[HSE06 hybrid DFT] monoclinic KGdI4 (potassium gadolinium iodide) [P2/m]: magnetic moment per atom = 0.0 μB/atom